Sc2Ni4ZnGa3 in P-4m2 | r2SCAN | dip position in the reflection spectrum 550 nm | dip reflectance 49 %
La$_2$MgAg$_3$Al$_4$ in P$\bar{4}$m2 | r2SCAN | reflectivity (450 nm) 53 % | reflectivity (550 nm) 51 % | reflectivity (633 nm) 55 % | reflectivity (650 nm) 54 %
NaCuPtO$_4$ in Imma | r2SCAN shifted to the HSE06 gap | refractive index along the a axis at 589 nm 2.94 | refractive index n$_b$ at 589 nm 2.71 | refractive index along the c axis at 589 nm 2.82
Mg$_3$IrAg$_2$In$_3$ in P$\bar{6}$2m | r2SCAN | electric field gradient V$_{zz}$ at In 8.36 ×10²¹ V/m² | indium electric field gradient (EFG) asymmetry parameter 0.90 | absolute value of the nuclear quadrupole coupling constant of indium 156 MHz | highest zero-field quadrupole resonance frequency of the In nuclei 24.2 MHz
Sc$_4$FeBi in C2/c | r2SCAN | occupation n_3d per Sc atom 1.9 | centre of gravity of the occupied Sc 3d states with respect to the Fermi energy -1.43 eV | occupation n_3d per Fe atom 6.9 | centre of gravity of the occupied Fe 3d states with respect to the Fermi energy -2.19 eV | occupation n_6s per Bi atom 1.7 | centre of gravity of the occupied Bi 6s states with respect to the Fermi energy -11.53 eV
YScPdAu in Amm2 | r2SCAN | electric field gradient V$_{zz}$ at Pd -10.4 ×10²¹ V/m² | palladium electric field gradient (EFG) asymmetry parameter 0.70 | absolute value of the nuclear quadrupole coupling constant of palladium 166 MHz | highest zero-field quadrupole resonance frequency of the Pd nuclei 46.1 MHz
BiZrGe2O8 in I-4m2 | r2SCAN | elastic tensor component C$_{11}$ 304 GPa | elastic tensor component C$_{12}$ 65.4 GPa | elastic tensor component C$_{13}$ 124 GPa | elastic tensor component C$_{33}$ 376 GPa | elastic tensor component C$_{44}$ 73.3 GPa | elastic tensor component C$_{66}$ 30.0 GPa
Zn$_2$Sn in Imm2 | r2SCAN | unscreened Drude plasma frequency ħω_p 6.63 eV | minimum unscreened plasma energy over polarizations 6.15 eV | lowest-energy plasmon 12.80 eV | −ε$_1$/ε$_2$ at 633 nm 0.73 | solar absorptance at zero transmittance 23 % | visible transmittance T$_{vis}$ at a film thickness of 10 nm 12 %